crystal, symmetry, functional, volume [Å³ per atom]
orthorhombic Ag₂Bi₂SeSF₄, Amm2, HSE, 21.3